Calculated properties

According to r²SCAN ΔSCF on r²SCAN+rVV10 geometries, a Hf atom (bonded to 4 N, and to O of the surface) of intact adsorbed Hf(NEtMe)4 on (2×2)-O/Ru(0001) (0.25 ML, hcp hollow) (0.57 nm⁻² coverage) (remark: its lab check passed, but had no case like this; its calibration, in a metal, may not carry over; less sure for a transition metal in a compound) has a Hf 4f7/2 binding energy (referenced to the Fermi level, calibrated to one measured line) of 15.67 eV.